Task: estimate the transition-state theory on rev-vdW-DF2//r2SCAN+rVV10 result for the etch step (*NH)2(*O)Si(OH) + HF(g) → (*NH)2(*O)SiF + H2O(g) (HF replacing OH) on NH2/OH/NH-terminated a-Si2N2O (1.7, 3.4 and 3.4 groups/nm², respectively) (at the Si that starts bonded to O at 1.62, O at 1.66, N at 1.70 and N at 1.73 Å, whose 1.62 Å bond breaks, 1.18 nm² cell) (remark: r2SCAN+rVV10 missed its lab check on barriers; its edge-sharing tetrahedra may be unusually reactive; one patch of a glass that a learned potential made; one site of one small amorphous model; the surface is metastable, as it has a lower form).
Answer: log10 of the rate of crossing the barrier in s⁻¹ (from the gas at 1 Torr, per free site, 25 °C) -8.3, log10 of the rate of crossing the barrier in s⁻¹ (from the gas at 1 Torr, per free site, 250 °C) -3.8, log10 of the rate of crossing the barrier in s⁻¹ (from the gas at 1 Torr, per free site, 600 °C) -1.3, log10 of the rate constant of crossing the barrier in s⁻¹ (from the adsorbed state, 25 °C) -8.0, log10 of the rate constant of crossing the barrier in s⁻¹ (from the adsorbed state, 250 °C) 0.7 and log10 of the rate constant of crossing the barrier in s⁻¹ (from the adsorbed state, 600 °C) 5.3

Task: estimate the transition-state theory on ωB97M-V//r2SCAN+rVV10 result for the reaction GeH2(g) + Cl* → GeH2Cl* (insertion in a surface bond) at a surface Ge atom next to Ge on Cl-covered Si(001)-2×1 (2.36 nm² cell) (remark: not checked against measurements; a barrierless path may exist).
Answer: log10 of the rate of crossing the barrier in s⁻¹ (from the gas at 1 Torr, per free site, 400 °C) 3.3, log10 of the rate of crossing the barrier in s⁻¹ (from the gas at 1 Torr, per free site, 600 °C) 2.9, log10 of the rate of crossing the barrier in s⁻¹ (from the gas at 1 Torr, per free site, 800 °C) 2.7, log10 of the rate of crossing the barrier in s⁻¹ (from the gas at 1 Torr, per free site, 1000 °C) 2.6, log10 of the rate constant of crossing the barrier in s⁻¹ (from the adsorbed state, 400 °C) 11.5 and log10 of the rate constant of crossing the barrier in s⁻¹ (from the adsorbed state, 600 °C) 11.7

Task: estimate the transition-state theory on r2SCAN+rVV10 result for the reaction SiCl2(g) + Cl* → SiCl3* (insertion in a surface bond) at a surface Si atom on Cl-terminated Si(111) (1.15 nm² cell) (remark: not checked against measurements).
Answer: log10 of the rate of crossing the barrier in s⁻¹ (from the gas at 1 Torr, per free site, 400 °C) -4.5, log10 of the rate of crossing the barrier in s⁻¹ (from the gas at 1 Torr, per free site, 600 °C) -3.3, log10 of the rate of crossing the barrier in s⁻¹ (from the gas at 1 Torr, per free site, 800 °C) -2.4, log10 of the rate of crossing the barrier in s⁻¹ (from the gas at 1 Torr, per free site, 1000 °C) -1.8, log10 of the rate constant of crossing the barrier in s⁻¹ (from the adsorbed state, 400 °C) 4.2 and log10 of the rate constant of crossing the barrier in s⁻¹ (from the adsorbed state, 600 °C) 5.7

Q: What does transition-state theory on HSE06-D3(BJ)//r2SCAN+rVV10 give for the etch step CH3F(g) → CH3 (on 1 Ge) + F (on 1 Ge) (CH3F breaking its C-F bond) on bare Ge(100), with buckled dimers (p(2×2)) (1.28 nm² cell) (remark: not checked against measurements)?
A: The log10 of the rate of crossing the barrier in s⁻¹ (from the gas at 1 Torr, per free site, 25 °C) is -3.9, the log10 of the rate of crossing the barrier in s⁻¹ (from the gas at 1 Torr, per free site, 250 °C) is -1.4, the log10 of the rate of crossing the barrier in s⁻¹ (from the gas at 1 Torr, per free site, 600 °C) is 0.2, the log10 of the rate constant of crossing the barrier in s⁻¹ (from the adsorbed state, 25 °C) is 1.3, the log10 of the rate constant of crossing the barrier in s⁻¹ (from the adsorbed state, 250 °C) is 5.8 and the log10 of the rate constant of crossing the barrier in s⁻¹ (from the adsorbed state, 600 °C) is 8.4.

Q: What does transition-state theory on ωB97M-V//r2SCAN+rVV10 give for the reaction C2H2(g) → C2H2* (addition to dangling bonds; one C atom bonds to each site) at an atom of a step's edge and a top atom bonded to it (bare C and bare Si) on 4H-SiC(0001) with single-bilayer steps and hydrogen passivation everywhere but the reaction site (2.62 nm² cell) (remark: r2SCAN+rVV10 missed its lab check on barriers)?
A: The log10 of the rate of crossing the barrier in s⁻¹ (from the gas at 1 Torr, per free site, 1100 °C) is 4.3, the log10 of the rate of crossing the barrier in s⁻¹ (from the gas at 1 Torr, per free site, 1350 °C) is 4.1, the log10 of the rate of crossing the barrier in s⁻¹ (from the gas at 1 Torr, per free site, 1600 °C) is 4.0, the log10 of the rate constant of crossing the barrier in s⁻¹ (from the adsorbed state, 1100 °C) is 11.6, the log10 of the rate constant of crossing the barrier in s⁻¹ (from the adsorbed state, 1350 °C) is 11.7 and the log10 of the rate constant of crossing the barrier in s⁻¹ (from the adsorbed state, 1600 °C) is 11.8.

Q: What does transition-state theory on rev-vdW-DF2//r2SCAN+rVV10 give for the etch step (*O)Si(CH3)3 + HBr(g) → (*O)SiBr(CH3)2 + CH4(g) (HBr replacing CH3) on α-cristobalite SiO2(101) with 2.4 OSiMe3 and 2.4 OH per nm² (1.63 nm² cell) (remark: r2SCAN+rVV10 missed its lab check on barriers)?
A: The log10 of the rate of crossing the barrier in s⁻¹ (from the gas at 1 Torr, per free site, 25 °C) is -16.4, the log10 of the rate of crossing the barrier in s⁻¹ (from the gas at 1 Torr, per free site, 250 °C) is -8.3, the log10 of the rate of crossing the barrier in s⁻¹ (from the gas at 1 Torr, per free site, 600 °C) is -3.9, the log10 of the rate constant of crossing the barrier in s⁻¹ (from the adsorbed state, 25 °C) is -10.3, the log10 of the rate constant of crossing the barrier in s⁻¹ (from the adsorbed state, 250 °C) is -0.5 and the log10 of the rate constant of crossing the barrier in s⁻¹ (from the adsorbed state, 600 °C) is 4.7.

Q: What does transition-state theory on ωB97M-V//r2SCAN+rVV10 give for the reaction N-H* + SiH2I2 → N-SiH2I* + HI (first ligand exchange) on β-Si3N4(0001) with 6.0 NH2 and 6.0 NH per nm² (1.50 nm² cell) (remark: r2SCAN+rVV10 missed its lab check on barriers; the products lie above the transition state)?
A: The log10 of the rate of crossing the barrier in s⁻¹ (from the gas at 1 Torr, per free site, 100 °C) is 3.9, the log10 of the rate of crossing the barrier in s⁻¹ (from the gas at 1 Torr, per free site, 200 °C) is 2.9, the log10 of the rate of crossing the barrier in s⁻¹ (from the gas at 1 Torr, per free site, 300 °C) is 2.3, the log10 of the rate of crossing the barrier in s⁻¹ (from the gas at 1 Torr, per free site, 400 °C) is 1.9, the log10 of the rate constant of crossing the barrier in s⁻¹ (from the adsorbed state, 100 °C) is 8.9 and the log10 of the rate constant of crossing the barrier in s⁻¹ (from the adsorbed state, 200 °C) is 9.6.

Task: estimate the transition-state theory on HSE06-D3(BJ)//r2SCAN+rVV10 result for the etch step F2(g) → F (on 1 O) + F (on 1 Ti) (F2 breaking its F-F bond) on bare rutile TiO2(110) (1.15 nm² cell) (remark: not checked against measurements; a barrierless path may exist; sensitive to the slab's thickness).
Answer: log10 of the rate of crossing the barrier in s⁻¹ (from the gas at 1 Torr, per free site, 25 °C) 2.2, log10 of the rate of crossing the barrier in s⁻¹ (from the gas at 1 Torr, per free site, 250 °C) 2.6, log10 of the rate of crossing the barrier in s⁻¹ (from the gas at 1 Torr, per free site, 600 °C) 2.9 and log10 of the rate constant of crossing the barrier in s⁻¹ (from the adsorbed state, 25 °C) 9.4

Q: What does transition-state theory on ωB97M-V//r2SCAN+rVV10 give for the ligand transfer F* + TiCl4 → Cl* + TiFCl3, which hands Cl to a top Sn atom (originally bonded to 6 F) on SnF4(001) (1.65 nm² cell) (remark: r2SCAN+rVV10 missed its lab check on barriers)?
A: The log10 of the rate of crossing the barrier in s⁻¹ (from the gas at 1 Torr, per free site, 150 °C) is 0.7, the log10 of the rate of crossing the barrier in s⁻¹ (from the gas at 1 Torr, per free site, 250 °C) is 0.6, the log10 of the rate of crossing the barrier in s⁻¹ (from the gas at 1 Torr, per free site, 350 °C) is 0.6, the log10 of the rate constant of crossing the barrier in s⁻¹ (from the adsorbed state, 150 °C) is 7.6, the log10 of the rate constant of crossing the barrier in s⁻¹ (from the adsorbed state, 250 °C) is 8.4 and the log10 of the rate constant of crossing the barrier in s⁻¹ (from the adsorbed state, 350 °C) is 8.9.